First-principles data

r²SCAN+rVV10 with HSE06 band edges run on rhombohedral LaAlO3 (10-14) covered by La2Si2O7 (011) finished: hole barrier from La2Si2O7 into LaAlO3 = 0.50 eV, electron barrier from LaAlO3 into La2Si2O7 = 2.20 eV
r²SCAN+rVV10 with HSE06 band edges run on ZnSe (110) covered by ZnSiAs2 (110) (remark: not checked against measurements) finished: hole barrier from ZnSiAs2 into ZnSe = 0.87 eV, electron barrier from ZnSe into ZnSiAs2 = 0.22 eV
r²SCAN+rVV10 with HSE06 band edges run on Zr3GeO8 (001) covered by InNbO4 (010) finished: hole barrier from InNbO4 into Zr3GeO8 = -0.01 eV, electron barrier from Zr3GeO8 into InNbO4 = -0.86 eV
r²SCAN+rVV10 with HSE06 band edges run on ZnGeO3 (0001) covered by rhombohedral Ga2O3 (0001) finished: hole barrier from Ga2O3 into ZnGeO3 = 0.41 eV, electron barrier from ZnGeO3 into Ga2O3 = 0.58 eV
r²SCAN+rVV10 with HSE06 band edges run on F-43m GaAs(110) on P-4m2 Ga2AsP(112) [zincblende (110)], fit 2 (remark: not checked against measurements) finished: hole barrier from GaAs into Ga2AsP = 0.23 eV, electron barrier from Ga2AsP into GaAs = -0.23 eV
r²SCAN+rVV10 with HSE06 band edges run on F-43m AlAs(100) on I4/mmm Rb2HgO2(001) finished: hole barrier from AlAs into Rb2HgO2 = 2.94 eV, electron barrier from Rb2HgO2 into AlAs = 1.52 eV
r²SCAN+rVV10 with HSE06 band edges run on hexagonal MoTe2 (0001) covered by SrCaSi (001) finished: hole barrier from SrCaSi into MoTe2 = 0.76 eV, electron barrier from MoTe2 into SrCaSi = 0.39 eV
r²SCAN+rVV10 with HSE06 band edges run on Pbam PbZrO3(100) on R3m MoS2(0001) finished: hole barrier from PbZrO3 into MoS2 = 0.23 eV, electron barrier from MoS2 into PbZrO3 = 2.35 eV